First-principles data

β-PbO, under 3 GPa by DFT-LDA → mean electron effective mass 0.27 m_e
rhombohedral WMoTl<sub>2</sub>BaO<sub>8</sub> [R3m] by GGA-PBEsol → mean electron effective mass 1.41 m_e
Mg6SnO8 [Fm-3m], -0.75% biaxial strain in the (001) plane by GGA-PBEsol → mean electron effective mass 0.34 m_e
tetragonal ordered Mg<sub>0.6</sub>Hg<sub>0.4</sub>Se [I-4m2] by r²SCAN → mean electron effective mass 0.14 m_e
Al3GaO4 [C2], -1% biaxial strain in the (001) plane by r²SCAN (remark: doubtful) → mean electron effective mass 0.85 m_e
NbOBr3 [Aem2], on the lattice of VOBr3 by MS1 → mean electron effective mass 5.07 m_e
monoclinic InCs<sub>2</sub>Sb [P2<sub>1</sub>/m], +1% uniaxial strain parallel to [010] by r²SCAN (remark: doubtful) → mean electron effective mass 1.04 m_e
triclinic CuAg<sub>2</sub>PO<sub>4</sub> [P1], -0.8% uniaxial strain parallel to [001] by GGA-PBEsol → mean electron effective mass 1.07 m_e
Ge2SeTe, sheet by r²SCAN (remark: doubtful) → mean electron effective mass 0.32 m_e
rhombohedral NiO [R-3m], +0.75% uniaxial strain parallel to [1-100] by PBEsol+SOC (remark: doubtful) → mean electron effective mass 0.91 m_e
orthorhombic SnBrI [Pnma], +0.5% (001) biaxial strain by rVV10 → mean electron effective mass 0.41 m_e
tetragonal Rb<sub>2</sub>SCl<sub>4</sub> [I4/mmm] by r²SCAN → mean electron effective mass 0.94 m_e
Au₃Bi₂KRb₂ [R3̄m], shear strain of +3% between the [0001] and [112̄0] directions by GGA-PBEsol → mean electron effective mass 0.24 m_e
monoclinic Ti<sub>2</sub>ZrSrO<sub>7</sub> [C2], in the unit cell of CaZrTi<sub>2</sub>O<sub>7</sub> by HSE (remark: doubtful) → mean electron effective mass 2.14 m_e
Sc5AgS8 [F-43m] by SCAN+rVV10 → mean electron effective mass 0.66 m_e
MgSnSSe, two-dimensional crystal, biaxially strained in plane by +0.75% by GGA-PBEsol → mean electron effective mass 0.21 m_e
monoclinic B<sub>4</sub>SbAsP<sub>2</sub> [Pm] by AM05 (remark: doubtful: the gap is so narrow that the bands may be inverted) → mean electron effective mass 0.31 m_e
C6H6N2O4S [Cc] by rVV10 (remark: doubtful) → mean electron effective mass 6.24 m_e
tetragonal ordered Cd<sub>0.8</sub>Zn<sub>0.2</sub>Se [I-4], -1.2% (001) biaxial strain by GGA-PBEsol → mean electron effective mass 0.06 m_e
monoclinic ordered ZnS<sub>0.75</sub>Te<sub>0.125</sub>Se<sub>0.125</sub> [Pm] by r²SCAN → mean electron effective mass 0.18 m_e
monoclinic In<sub>3</sub>ScSe<sub>4</sub>Te<sub>2</sub> [Cm], in the unit cell of ScSb<sub>3</sub>Se<sub>4</sub>Te<sub>2</sub> by r2SCAN+D3(BJ) (remark: doubtful) → mean electron effective mass 0.13 m_e
tetragonal ordered ZnSn<sub>0.5</sub>Si<sub>0.5</sub>P<sub>2</sub> [I-4] by HSE → mean electron effective mass 0.45 m_e
C6H8N2O2 [P21/c], at 8 GPa by OFR2 → mean electron effective mass 2.06 m_e
rhombohedral Bi<sub>2</sub>PbS<sub>4</sub> [R-3m] by vdW-DF-C09 → mean electron effective mass 0.18 m_e